formula & system & functional & remark & flat-lying to heaped or upright conversion energy [eV] \\
\hline
cluster of 6 Ag atoms on α-cristobalite SiO2(101) terminated by 2.4 OSi(CH3)3 and 2.4 OH groups per square nanometer & before reaction with the surface & rev-vdW-DF2 & the same calculation in r2SCAN+rVV10 missed its lab check; may include a change of the surface itself; an atom lies within the surface; a lower flat form between the capping groups may have been missed; the flat form isn't level & -0.29 \\